Calculated properties

electron-induced loss of a singly charged hydrogen cation from gas-phase MnH(CO)4 leaving neutral Mn(CO)4 and 2 free electrons | PBE0-D3(BJ)//ωB97X-D3(BJ) (remark: not checked against measurements; a ground state's spin is unsure) | thermodynamic threshold energy at 0 K 16.21 eV
the gas-phase dissociative ionization e⁻ + InMe3(CO) → InMe2(CO)⁺ + CH3 + 2 e⁻ | ωB97M-V//ωB97X-D3(BJ) (remark: not checked against measurements) | thermodynamic threshold energy at 0 K 8.36 eV
the gas-phase dissociative electron attachment e⁻ + Se(vinyl)2 → Se(vinyl)⁻ + C2H3 | PBE0-D3(BJ)//ωB97X-D3(BJ) (remark: not checked against measurements) | thermodynamic threshold energy at 0 K 0.99 eV
the gas-phase ion-pair formation e⁻ + GaMe2(NiPr2) → GaMe(NiPr2)⁺ + CH3⁻ + e⁻ | ωB97M-V//ωB97X-D3(BJ) (remark: not checked against measurements) | thermodynamic threshold energy at 0 K 8.67 eV